exchange reaction HfF4(g) + AlCl3(g) → HfClF3(g) + AlCl2F(g)
functional: collision-limit rate theory on r2SCAN-D4//ωB97X-D3(BJ)
remark: not checked against measurements; no saddle was found, and the real rate may be far lower; the pair may be trapped as a complex
log10 of an upper bound on the rate constant in cm³ molecule⁻¹ s⁻¹ (100 °C, high-pressure limit): -9.6
log10 of an upper bound on the rate constant in cm³ molecule⁻¹ s⁻¹ (200 °C, high-pressure limit): -9.6
log10 of an upper bound on the rate constant in cm³ molecule⁻¹ s⁻¹ (300 °C, high-pressure limit): -9.6
log10 of an upper bound on the rate constant in cm³ molecule⁻¹ s⁻¹ (400 °C, high-pressure limit): -9.5

In at the Σ5 (210)[001] symmetric tilt grain boundary in bcc Mo, one solute atom per 0.89 nm²
functional: GGA-PBEsol
remark: the same calculation in r2SCAN missed its lab check
segregation energy from a substitutional site in bulk Mo (negative if bound) (most stable site): -1.02 eV

HBr/TiO2(110) (rutile, 7.8 molecules nm⁻² adsorbed on the clean surface), 1.15 nm² surface cell
functional: rev-vdW-DF2//r2SCAN+rVV10
remark: sensitive to the slab's thickness
shift of the vacuum level from the unmodified surface (against the potential deep in the slab): 0.96 eV

gaseous SeH(NEtMe), name: (ethylmethylamido)hydridoselenium
functional: CCSD(T)//ωB97X-D3(BJ)
remark: not checked against measurements
vertical ionization energy: 8.93 eV
adiabatic electron affinity (the anion is in loosely held pieces): 0.46 eV
anion vertical detachment energy (the anion is in loosely held pieces): 2.54 eV

CuAl2(001) (θ phase, Al termination) with In on one top-plane Al site
functional: rev-vdW-DF2
remark: this method missed its lab check on pure metals
substitution energy (In taken from gaseous InH3 minus 3/2 H2, Al returned to solid Al): -2.19 eV
segregation energy (from the like site 4.7 Å deep, negative if this site is favored): -0.74 eV

surface-bound Al(CH3CH(CH2)CH3)F on the aluminum/cobalt-terminated (110) facet of CoAl
functional: rev-vdW-DF2
shortest bond from adsorbate Al to surface Co: 2.43 Å
shortest bond from adsorbate Al to surface Al: 2.70 Å
shortest bond from adsorbate F to surface Al: 1.98 Å
Al-C bond length within the adsorbate: 1.97 Å
longest C-C bond length within the adsorbate: 1.54 Å
Al-F bond length within the adsorbate: 1.81 Å

reaction Si(SiH3)F2-SiH3 + H2F3⁻ (Si-Si cleavage, aqueous, Si cluster model), 3 extra explicit H2O, [etchant] = 1 M, associative pathway
functional: PBE0-D3(BJ)/SMD//B3LYP-D4
remark: this method missed its lab check; rough, as its top isn't a saddle
Gibbs energy barrier at 25 °C (largest rise from the reactants or any minimum reached first): 72.1 kJ/mol
log10 of the Eyring rate per bond in s⁻¹ (25 °C, 1 mol/L of etchant): 0.2

WC-type TaN, tantalum-vacancy-assisted migration of tantalum-site indium, path: the lowest for long-range travel within one plane
functional: r²SCAN
remark: a rival form or path lies close; not checked against measurements
lowest principal value of the saddle's elastic dipole less the ground state's orientation average (positive if it expands the crystal): -3.9 eV
middle principal value of the saddle's elastic dipole less the ground state's orientation average (positive if it expands the crystal): 2.2 eV
highest principal value of the saddle's elastic dipole less the ground state's orientation average (positive if it expands the crystal): 12.9 eV

amorphous In-Ga oxide (In:Ga = 3:1), O atom (bonded to 4 In; 2.90 Å from the defect) at an O vacancy holding two H (charge 0; as two H on metals; the missing O was bonded to 3 In; nearest metals In at 1.9 Å, In at 2.1 Å, In at 2.1 Å, In at 3.7 Å and In at 3.7 Å)
functional: HSE06 on r2SCAN geometries
remark: such values missed their lab check; a learned potential made the glass
quadrupole coupling C_Q of ¹⁷O: 4.49 MHz

clean Ru(0001) surface, (2,4-dimethylpentadienyl)(ethylcyclopentadienyl)ruthenium adsorbed on a full inhibitor layer of trimethoxy(propyl)silane (bound by Si(nPr)(OMe)3 → SiC6H15O3* + ½ H2; 1.9 per nm²), supercell area 1.57 nm², p_gas = 10 Pa
functional: transition-state theory on optB88-vdW//r2SCAN+rVV10
remark: not checked against measurements; with estimated vibrations
log10 of the equilibrium fractional coverage by the intact molecule, ignoring reactions (250 °C): -7.0

reaction CH2C(CH)CH* → CH2CCH* + CH* on Ru/Si-terminated CsCl-type RuSi(110)
functional: harmonic transition-state theory on RPBE//rev-vdW-DF2
log10 of the forward rate constant in s⁻¹ (200 °C): 2.4
log10 of the forward rate constant in s⁻¹ (300 °C): 4.3
log10 of the forward rate constant in s⁻¹ (400 °C): 5.6
log10 of the backward rate constant in s⁻¹ (300 °C, per site at unit coverages): 5.5

gas-phase negative ion formation via e⁻ + SbH2Br → SbHBr + H⁻
functional: r2SCAN-D4//ωB97X-D3(BJ)
remark: not checked against measurements
thermochemical threshold energy at 0 K: 1.92 eV